## monoclinic In2GeSiO7 (space group Cm, no. 8), point defect N_O (site 3 of 5), sublattice concentration 1/21
GGA-PBEsol results
substitution energy E_sub: 5.04 eV

## CuSn3O4 (space group P4mm), Bi substituting for Cu, 1 in 4
rev-vdW-DF2 results
substitution energy E_sub: -1.31 eV

## cubic Ca6Pb2NSe (space group Fm-3m, no. 225), point defect S_Se, sublattice concentration 1/4
GGA-PBEsol results
substitution energy E_sub: -0.70 eV

## Ge3SSeTe (space group P3m1), In substituting for Ge (next to 3 S and 3 Se), 1 in 12
LAK results
remark: doubtful: it includes the strain energy of another functional's geometry
substitution energy E_sub: -0.69 eV

## NaTl-type LiAl, point defect In_Li, sublattice concentration 1/16
r2SCAN+D4 results
substitution energy E_sub: 1.32 eV

## trigonal Mg2HgZn3S6 (space group P3m1, no. 156), point defect Li_Zn (site 2 of 3), sublattice concentration 1/9
MACE-MPA-0+D3(BJ) (machine-learned potential) results
substitution energy E_sub: -0.20 eV

## Cu3TeS3Cl (space group R3m), Se substituting for Cl, 1 in 4
PET-OMAD-S (machine-learned potential) results
substitution energy E_sub: 1.25 eV

## tetragonal LaPd2Sb2 (space group P4/nmm, no. 129), point defect K_La, sublattice concentration 1/6
r²SCAN results
remark: doubtful: it includes the strain energy of another functional's geometry
substitution energy E_sub: 2.27 eV